BiLaNi (P63/mmc) | DFT (r2SCAN) | K_0 78 GPa
Li2O2Sr (P-3m1) | DFT-PBEsol | K_0 84 GPa
AuNZr3 (Pm-3m) | MACE-MPA-0 (machine-learned potential) | K_0 141 GPa
Co3Cd2B2 (Cmmm) | DFT-PBEsol | K_0 159 GPa
Mg2PbSeS2 (C2/m) | MACE-MPA-0+D3(BJ) (machine-learned potential) | K_0 66 GPa
Au2Mg3Sc2Zn (P-4m2) | SevenNet-l3i5 (machine-learned potential) | K_0 75 GPa
GaLa4Mg (P4/mmm) | PET-MAD-S 1.6 (machine-learned potential) | K_0 29 GPa
Ca2SrZn2 (Cmmm) | DFT-PBEsol | K_0 26 GPa
Al6O12Te (R-3) | HSEsol | K_0 246 GPa
RhScTi (P-62m) | hybrid DFT (HSE06) | K_0 129 GPa
NbV5 (Cmmm) | PET-OMat-S (machine-learned potential) | K_0 162 GPa
Sc4Se7Sn (P-3m1) | rVV10 | K_0 38 GPa
NbSSe3Ti (P3m1) | rVV10 | K_0 45 GPa
Cd2MgS2Te (Imm2) | DFT-PBEsol | K_0 51 GPa
Sr4SeS3 (Pm-3m) | DFT-PBEsol | K_0 51 GPa
beta-O3Te, at 4 GPa | PET-OMAD-S (machine-learned potential) | K_0 112 GPa
BiH2Sr2 (I4/mmm) | SevenNet-0 (machine-learned potential) (remark: doubtful: it relaxed to a cell whose proportions differ from the given one's by over 8%) | K_0 33 GPa
CaLaCoGa (F-43m) | HSEsol (remark: not the ground state) | K_0 49 GPa
AlBGa2Sb4 (P-42m) | DFT (LDA) | K_0 66 GPa
HgMgTe4Zn2 (P3m1) | PET-OMat-S (machine-learned potential) | K_0 37 GPa
BaBiCaGe (Pmmm) | DFT-PBEsol | K_0 37 GPa
Ag10PdPt (C2/m) | EAM (force field) | K_0 109 GPa
ordered ZnS0.4Te0.6 (Imm2) | DFT-PBEsol | K_0 58 GPa
Co2CuHf (P4/mmm) | MACE-MPA-0 (machine-learned potential) | K_0 181 GPa
ordered Sc0.75Al0.25N (Cmmm) | PET-OMAD-S (machine-learned potential) | K_0 211 GPa
AlB2O6Sr (R-3) | DFT-PBEsol | K_0 105 GPa
Hf2Mg3Ni6Zr (Immm) | DFT-PBEsol | K_0 136 GPa
B3GaP3Sb (Cm) | PET-OMat-S (machine-learned potential) | K_0 114 GPa
V8SeS3 (I4mm) | rVV10 | K_0 81 GPa
BNiRh2Sc (P4/mmm) | hybrid DFT (HSE06) | K_0 206 GPa
NbNi (P4/mmm) | DFT (LDA) | K_0 225 GPa
Al2As3In3Sb2 (R3m) | MACE-MPA-0 (machine-learned potential) | K_0 48 GPa